Simulation summary

We ran r2SCAN+D3(BJ)-ATM on Be substituting for C in Ag2CO3 (space group P21/m) (1 in 6) and found that its substitutional energy is -0.04 eV.